formation of P(O)(OH)₂(OSiH(CH₃)₂) and SiH₃(OH) from SiH(CH₃)₂(OSiH₃) and H₃PO₄ in water, pure water as a continuum only, non-dissociated solutes at 1 mol/L; DLPNO-CCSD(T)/CBS//B3LYP-D4 plus ωB97M-V/SMD solvation (remark: checked against only a few measurements); change in Gibbs energy on reaction at 25 °C: 3.6 kJ mol⁻¹
conversion of HCl and ZrF₃(NH₂) to NH₃ and ZrF₃Cl in an aqueous medium, pure water as a continuum only, non-dissociated solutes at 1 mol/L; ωB97M-V/C-PCM//B3LYP-D4 (remark: checked against only a few measurements); change in Gibbs energy on reaction at 25 °C: -81.5 kJ mol⁻¹
reaction H₂O + Ga(OH)₂(NHGaF₂(H₂O))(H₂O) → Ga(OH)₂(NH₂)(H₂O) + GaF₂(OH)(H₂O) in water, pure water as a continuum only, non-dissociated solutes at 1 mol/L; ωB97M-V/C-PCM//B3LYP-D4 (remark: checked against only a few measurements); change in Gibbs energy on reaction at 25 °C: 2.5 kJ mol⁻¹
the aqueous reaction CH3C(O)OOH + SiF2(OH)(GeH3) → CH3COOH + SiF2(OH)(OGeH3), undissociated molecules at 1 mol/L in pure water, no explicit solvent; r2SCAN-D4/SMD//B3LYP-D4 (remark: checked against only a few measurements); change in Gibbs energy on reaction at 25 °C: -459.2 kJ mol⁻¹
the aqueous reaction Si(OH)2(OSiH3)(CH2CH2CH2NH2) + H3PO4 → Si(OH)2(OP(O)(OH)2)(CH2CH2CH2NH2) + SiH3(OH), undissociated molecules at 1 mol/L in pure water, no explicit solvent; LC-ωPBE-D3(BJ)/SMD//B3LYP-D4 (remark: checked against only a few measurements); change in Gibbs energy on reaction at 25 °C: -50.6 kJ mol⁻¹
reaction H₂O + Ga(OH)₂(OGaCl₂(H₂O))(H₂O) → GaCl₂(OH)(H₂O) + Ga(OH)₃(H₂O) in water, pure water as a continuum only, non-dissociated solutes at 1 mol/L; PBE0-D3(BJ)/SMD//B3LYP-D4 (remark: checked against only a few measurements); change in Gibbs energy on reaction at 25 °C: 44.1 kJ mol⁻¹
conversion of HF and SiH₂(OH)(GeH₃) to SiH₂F(GeH₃) and H₂O in an aqueous medium, pure water as a continuum only, non-dissociated solutes at 1 mol/L; DLPNO-CCSD(T)/CBS//B3LYP-D4 plus ωB97M-V/SMD solvation (remark: checked against only a few measurements; the continuum hydrates HF too weakly); change in Gibbs energy on reaction at 25 °C: -31.5 kJ mol⁻¹
conversion of HBr and Al(OH)₂(PH₂)(H₂O) to PH₃ and AlBr(OH)₂(H₂O) in an aqueous medium, pure water as a continuum only, non-dissociated solutes at 1 mol/L; ωB97M-V/C-PCM//B3LYP-D4 (remark: checked against only a few measurements); change in Gibbs energy on reaction at 25 °C: -131.0 kJ mol⁻¹
reaction SiF₃(Si(GeH₃)₃) + H₂O → SiF₃(OH) + SiH(GeH₃)₃ in aqueous solution, pure water as a continuum only, non-dissociated solutes at 1 mol/L; DLPNO-CCSD(T)/CBS//B3LYP-D4 plus ωB97M-V/SMD solvation (remark: checked against only a few measurements); change in Gibbs energy on reaction at 25 °C: -103.8 kJ mol⁻¹
aqueous reaction H3PO4 + H8O13Si8 (SMILES O[Si]12O[SiH]3O[SiH]4O[SiH]5O[SiH](O3)O[SiH](O[SiH](O5)O[SiH](O4)O1)O2) → H2O + H9O16PSi8 (SMILES O=P(O)(O)O[Si]12O[SiH]3O[SiH]4O[SiH]5O[SiH](O3)O[SiH](O[SiH](O5)O[SiH](O4)O1)O2), pure water as a continuum only, non-dissociated solutes at 1 mol/L; LC-ωPBE-D3(BJ)/SMD//B3LYP-D4 (remark: checked against only a few measurements); change in Gibbs energy on reaction at 25 °C: 11.0 kJ mol⁻¹
the aqueous reaction HCl + TiF3(NH2) → NH3 + TiF3Cl, undissociated molecules at 1 mol/L in pure water, no explicit solvent; ωB97M-V/SMD//B3LYP-D4 (remark: checked against only a few measurements); change in Gibbs energy on reaction at 25 °C: -50.6 kJ mol⁻¹; ΔE_elec of reaction: -61.5 kJ mol⁻¹
the aqueous reaction S(O)2(OH)(OOH) + GeH2(OH)(SiH3) → H2SO4 + GeH2(OH)(OSiH3), undissociated molecules at 1 mol/L in pure water, no explicit solvent; ωB97M-V/SMD//B3LYP-D4 (remark: checked against only a few measurements); change in Gibbs energy on reaction at 25 °C: -473.0 kJ mol⁻¹; ΔE_elec of reaction: -478.7 kJ mol⁻¹
the aqueous reaction HF + Si(OH)3(OSiF(OH)2) → SiF(OH)3 + SiF(OH)3, undissociated molecules at 1 mol/L in pure water, no explicit solvent; ωB97M-V/SMD//B3LYP-D4 (remark: checked against only a few measurements; the continuum hydrates HF too weakly); change in Gibbs energy on reaction at 25 °C: -32.3 kJ mol⁻¹; ΔE_elec of reaction: -20.5 kJ mol⁻¹
conversion of H₃PO₄ and Sn(OH)(OSnOH) to P(O)(OH)₂(OSnOH) and Sn(OH)₂ in an aqueous medium, pure water as a continuum only, non-dissociated solutes at 1 mol/L; ωB97M-V/SMD//B3LYP-D4 (remark: checked against only a few measurements); change in Gibbs energy on reaction at 25 °C: -48.7 kJ mol⁻¹; ΔE_elec of reaction: -48.5 kJ mol⁻¹
reaction H₂O + [SiF₃(SiH₂BH₃)]⁻ → SiF₃(OH) + [SiH₃(BH₃)]⁻ in aqueous solution, pure water as a continuum only, non-dissociated solutes at 1 mol/L; LC-ωPBE-D3(BJ)/SMD//B3LYP-D4 (remark: checked against only a few measurements); change in Gibbs energy on reaction at 25 °C: -83.6 kJ mol⁻¹
conversion of HF and Hf(OH)₃(NH₂) to NH₃ and HfF(OH)₃ in an aqueous medium, pure water as a continuum only, non-dissociated solutes at 1 mol/L; PBE0-D3(BJ)/SMD//B3LYP-D4 (remark: checked against only a few measurements; the continuum hydrates HF too weakly); change in Gibbs energy on reaction at 25 °C: -122.3 kJ mol⁻¹